Q: What does DFT-HSE06 give for a Si atom (bonded to 4 O at 1.60 to 1.63 Å; 5.1 Å into the amorphous SiO2 from the interface) in a stack of β-Ga₂O₃(010) capped with amorphous SiO₂ (remark: one small model of the interface)?
A: The ground-state IAO charge of Si is 1.86 e.

Q: What does a collision-limit estimate on CCSD(T)//PBE0-D3(BJ) with Lindemann falloff give for the gas-phase reaction CH2CCHC(CH2)OH → CH2CCHC(CH2)O + H (remark: not checked against measurements)?
A: The log10 of the upper limit to the rate constant in s⁻¹ at 300 °C in 100 Pa of N₂ is -15.4.

Q: What does DFT-r2SCAN give for an O atom (bonded to 2 In and 2 Zn at 1.92 to 2.35 Å) in In-Ga-Zn oxide (amorphous, 4:2:3 metal atomic ratio) (melt-quench model no. 4, without defects) (remark: such values missed their lab check; a learned potential made the glass)?
A: The ¹⁷O quadrupolar coupling constant C_Q is 4.52 MHz and the electric field gradient asymmetry parameter is 0.43.

Task: estimate the RPBE//PBE0-D3(BJ) result for the gas-phase reaction Al(N(CH3)2)2Br → AlH(N(CH3)2)Br + CH3NCH2 (remark: the same calculation in ωB97M-V missed its lab check on main-group barriers).
Answer: activation enthalpy at 298 K (one step) 152.1 kJ mol⁻¹

Q: What does r2SCAN+rVV10 give for WOCl₄ on an initially clean (110) surface of RuAl (undissociated, 1.00 molecules/nm²) (remark: at best metastable, as a reacted form is lower in r2SCAN+rVV10)?
A: The E_def(surface) is 0.61 eV, the adsorbate preparation energy is 2.93 eV, the interaction energy of the deformed adsorbate and surface is -7.06 eV, the ΔEc,nl on adsorption (nonlocal dispersion term) is -0.73 eV, the change in vibrational zero-point energy (ZPE) due to adsorption is 0.00 eV and the highest harmonic ν̃ of the adsorbate is 714 1/cm.

Task: estimate the rev-vdW-DF2 result for the band of the Si-H stretch of SiH bonded to three Si (2 modes per cell) at the reacting site after the step Si-H* + Hf(NEtMe)4 → Si-Hf(NEtMe)3* + HNEtMe on Si(100)-(2×1), with one H on each dimer atom (1.2 nm² cell) (remark: the product may have lower forms).
Answer: intensity-weighted mean harmonic frequency 2057 1/cm

Task: estimate the DFT-r2SCAN result for an In atom (with a share of the trapped electrons; neighbours O at 2.14, 2.17, 2.20 and 2.32 Å; nearest metal In at 3.04 Å; 5.16 Å from the defect) at interstitial H (charge -1; as a hydroxyl; nearest metals In at 2.4 Å, Ga at 2.5 Å, In at 2.5 Å, In at 2.7 Å and Ga at 3.0 Å) in amorphous InGaO_x (In/Ga = 1/1) (remark: not checked against measurements; a learned potential made the glass; metals trap two of the electrons, and in HSE06 such forms are almost never as stable as charge +1; includes a lasting rearrangement of the glass; without the cell's charged background, about 0.2 eV higher per unit of positive charge; with the core hole its sign may differ).
Answer: initial-state chemical shift of the In 1s binding energy from its mean in the defect-free film 0.05 eV and In 1s binding energy shift without final-state effects, relative to the same atom in the absence of the defect 0.53 eV

Q: What does RPBE//rev-vdW-DF2 give for the reaction hfac* + N2H4* → Hhfac* + NH2NH* on Ru(0001) (Hhfac: hexafluoroacetylacetone (enol), hfac: hexafluoroacetylacetonate) (remark: not checked against measurements)?
A: The reaction energy E_rxn, non-interacting separate adsorbates is -0.24 eV.

Task: estimate the transition-state theory on rev-vdW-DF2//r2SCAN+rVV10 (no better than guessing on published processes) result for the initial uptake of bis(cyclopentadienyl)dihydridomolybdenum after the inhibitor aniline (100 Pa; a full layer wherever it stays) on bare W(110) versus amorphous Si3N4 with 4.3 NH2 and 4.3 NH per nm² (precursor at 10 Pa) (remark: this method missed its lab check on sticking probabilities; first steps on ideal surfaces, not a film's selectivity; one patch of a glass that a learned potential made; the limits are for a further step that takes 1 s or no time; the slab has a lower form; this approach missed its lab check on selectivity; uptake on W(110) may be too high).
Answer: lower bound on log10 of the ratio of uptake rates, W(110) to Si₃N₄, at 250 °C 15.8, lower bound on log10 of the ratio of uptake rates, W(110) to Si₃N₄, at 350 °C 11.2, orders of magnitude by which uptake on W(110) is faster than on Si₃N₄ at 250 °C, upper limit 18.3 and orders of magnitude by which uptake on W(110) is faster than on Si₃N₄ at 350 °C, upper limit 16.2

Q: What does r2SCAN ΔSCF on r2SCAN+rVV10 geometries give for an In atom (bonded to 3 Cl, and to 2 O of the surface) of intact adsorbed InCl3 on hydroxyl-terminated α-Al₂O₃(0001) at a bridging OH coverage of 15.3 nm⁻² (surface coverage 0.73 nm⁻²) (remark: its lab check passed, but had no case like this; its calibration, in a metal, may not carry over)?
A: The In 3d5/2 XPS peak position on a binding-energy scale zeroed at the adsorbate-free surface's vacuum level and calibrated with one measured line is 449.37 eV.

Task: estimate the DD-PBE0 result for amorphous In-Ga-Mg oxide (In:Ga:Mg = 1:1:1) (remark: a learned potential made the glass; not checked against measurements; larger cells give narrower gaps).
Answer: theoretical band gap including tail states 4.11 eV

Task: estimate the ωB97M-V//r2SCAN+rVV10 result for SiH₄ on a GaN(0001) slab with OH on three out of four top Ga atoms and H₂O on the others (undissociated, 0.95 molecules/nm²) (remark: not checked against measurements; the slab has an unscreened polarization field; the surface is metastable, as it has a lower form; at best metastable, as a reacted form is lower in r2SCAN+rVV10).
Answer: E_slab+ads − E_slab − E_ads,free -0.23 eV

Task: estimate the DFT-HSE06 result for O adatom on free-standing monolayer h-BN (remark: not checked against measurements).
Answer: binding energy of the free neutral atom to the sheet (positive if bound) 1.38 eV

Q: What does r2SCAN-D4//PBE0-D3(BJ) give for the gas-phase reaction TaHF4 → TaF4 + H (remark: not checked against measurements)?
A: The bond dissociation enthalpy at 298 K is 284.6 kJ mol⁻¹.

Task: estimate the PBE0-D3(BJ)//ωB97X-D3(BJ) result for SiF₂BrI → SiF₂I + Br (gas phase) (remark: not checked against measurements).
Answer: dissociation energy at 0 K 3.93 eV

Task: estimate the B3LYP-D4/C-PCM with no outer waters result for aqueous [In(C4H4O6)(OH)(H2O)2] (distorted octahedral, singlet, ligand bound by 1 alcohol OH and 2 carboxyl O, protonated at alcohol O and coordinated alcohol O; ligand, in any protonation state: L-tartrate).
Answer: maximum harmonic vibrational wavenumber 3807 1/cm